Calculated properties

rev-vdW-DF2 predicts that Si2H6 adsorbed on Ni/Si-terminated NiSi(010) (axes b < a < c) has a shortest bond from adsorbate Si to surface Ni of 2.31 Å, a shortest bond from adsorbate H to surface Ni of 1.60 Å, a longest Si-H bond length within the adsorbate of 1.72 Å and a Si-Si bond length within the adsorbate of 2.36 Å.